Simulation summary

Formula	Space group	System	Functional	Distance from the V atom to its nearest neighbour, N (charge +2) [Å]	Displacement of the V atom from the lattice site (charge +2) [Å]	Distance from the V atom to its nearest neighbour, N (charge +1) [Å]	Displacement of the V atom from the lattice site (charge +1) [Å]	Distance from the V atom to its nearest neighbour, N (charge 0) [Å]	Displacement of the V atom from the lattice site (charge 0) [Å]
monoclinic YAl3N4	Cm	vanadium substitutional on Al, ordered compound, not a random alloy, Wyckoff site 2a, 4 × N at d_avg = 1.95 Å	DD-RSH-CAM	1.73	0.05	1.81	0.05	1.94	0.09